DFT results

| Compound | System | Functional | Lowest Mg–O(P) Wiberg bond order | Maximal Wiberg bond index from Mg to a ligand phosphoryl O atom | WBI for the Mg–O_water bond |
|---|---|---|---|---|---|
| [Mg(C2H7O7P2)(H2O)4]⁺ in aqueous solution | octahedral, singlet, ligand bound by 2 phosphoryl O, protonated at alcohol O and phosphoryl O ×3; ligand, in any protonation state: 1-hydroxyethane-1,1-diphosphonate | ωB97M-V/SMD//B3LYP-D4 with no outer waters | 0.10 | 0.11 | 0.09 |